Simulation summary

When Rb2ZrI6 (space group Fm-3m) is calculated with DFT-r2SCAN, the volume is 44.3 Å³/atom.